{"compound": "Y4MgRu3", "space_group": "P4/mmm", "method": "r2SCAN meta-GGA", "bulk modulus [GPa]": 93}